| compound | space group | system | functional | result |
|---|---|---|---|---|
| trigonal Li1 Lu1 Te2 | #156 | - | DFT-PBEsol | bulk modulus 32 GPa |
| Zn2GaAl3O8 | R-3m | +1.2% biaxial strain in the (0001) plane | B3PW91 | calculated smallest direct gap 5.647 eV |
| rhombohedral Cu1 Se2 Y1 | #166 | - | DFT-HSE06 | calculated band gap 2.62 eV |
| hexagonal Si1 Ti3 Zn2 Zr3 | #189 | - | DFT-r2SCAN | volume 18.1 Å³/atom |
| cubic Ir3 Ru1 Sr8 | #221 | +2% uniaxial deformation along [111] | WC | density of states within about 0.4 eV of the Fermi level 0.767 states/eV per atom |
| monoclinic Al1 La1 S1 Se1 | #6 | - | HISS | bulk modulus 55 GPa |
| orthorhombic Mo2 Nb1 Si6 | #21 | +2% (001) biaxial strain | DFT-HSE06 | calculated band gap 0.00 eV |
| monoclinic Be2 Bi1 Ge2 Sb3 | #5 | lattice fixed to that of Be₂Si₂BiSb₃ | DFT-HSE06 | calculated band gap 0.38 eV |
| RbHI2 | I4/mcm | - | sX-LDA | calculated band gap 4.30 eV |
| β-HfMo2O8 | C2/c | +2% biaxial strain in the (001) plane | optB86b-vdW | calculated band gap 2.96 eV |
| orthorhombic Ba1 Ca3 O4 | #65 | - | TPSS | calculated band gap 2.86 eV |
| Mg4ZnSe5 | R-3m | - | MACE-MPA-0 (machine-learned potential) | elastic constant C44 34.61 GPa; Poisson's ratio (Hill average) 0.257; longitudinal speed of sound in a polycrystal 4.981 km/s; transverse speed of sound in a polycrystal 2.848 km/s; elastic Debye temperature 344.1 K |